Calculated properties

diamond-cubic germanium (space group Fd$\bar{3}$m, no. 227), substitutional gold (AuGe), expt. lattice, Q = -1 by r2SCAN (remark: such values missed their lab check; the ground state's spin is unsure; one k-point can split like atoms by about 0.3 eV) => initial-state ΔE$_{B}$(Ge 2p) w.r.t. perfect crystal (avg. of 2 atoms at r = 4.1 Å from defect center, lower-valued of 2 site types at this r) -0.40 eV, initial-state Ge 2p core-level binding energy shift relative to the pristine crystal for an atom 4.1 Å from the defect center (higher value of 2 inequivalent site types at that distance) -0.33 eV